ScBiSb$_2$Te$_6$, substitutional Pb on the Sb site (site 1 of 2) in a sheet, on 1 of 4 sublattice sites / DFT (PBEsol) / lattice parameter a: 4.222 Å / lattice parameter b: 7.402 Å / thickness d from the bottommost to the topmost atom: 7.340 Å / average of the 6 shortest interatomic distances from the doping site: 3.139 Å / relative change in area per atom: 0.596 %
InAlCO in P3m1, (11$\bar{2}$0) surface, 6.8 Å slab / DFT (PBE) (remark: doubtful: it includes the strain energy of another functional's geometry) / surface energy γ: 1.08 J/m^2
MgZnO2 in P-4m2, Mn substituting for Zn, 1 in 8 / LDA+U / total spin moment per cell: 5 μ_B / largest on-site spin moment: 4.438 μ_B
SnPt$_3$S$_2$Se$_6$ in P3m1, neutral Pt-site vacancy (site 1 of 3), 36-atom supercell / r2SCAN+D3(BJ)-ATM (remark: doubtful) / DOS near E$_F$ (about ±0.4 eV): 0.301 states/eV per atom